{"compound": "GaRh₂V", "space_group": "Fm-3m, no. 225", "method": "DFT-PBEsol", "magnetic moment [μ_B/atom]": 0.39}
{"compound": "RuW", "space_group": "Pm-3m, no. 221", "method": "DFT (LDA)", "remark": "doubtful", "magnetic moment [μ_B/atom]": 0.00}
{"compound": "Pd₂PtV", "space_group": "P4/mmm, no. 123", "system": "-0.8% biaxial strain in the (100) plane", "method": "HISS", "magnetic moment [μ_B/atom]": 0.42}
{"compound": "Cu₃PtRh₂", "space_group": "P3m1, no. 156", "system": "on the lattice of Ru3Rh2Pt", "method": "vdW-DF-C09", "magnetic moment [μ_B/atom]": 0.00}
{"compound": "GaMnRu₂", "space_group": "R-3m, no. 166", "method": "rev-vdW-DF2", "magnetic moment [μ_B/atom]": 0.00}
{"compound": "Ge₄Mn", "space_group": "Im-3m, no. 229", "method": "DFT-PBEsol", "magnetic moment [μ_B/atom]": 0.53}
{"compound": "F₆HgRh", "space_group": "R-3, no. 148", "method": "DFT-r2SCAN", "magnetic moment [μ_B/atom]": 0.12}
{"compound": "CoPt", "space_group": "Pmma, no. 51", "method": "WC", "remark": "not the ground state", "magnetic moment [μ_B/atom]": 0.00, "experimental value": "CoPt (tetragonal, P4/mmm): saturation moment per atom = 1.18 μB (low temperature)"}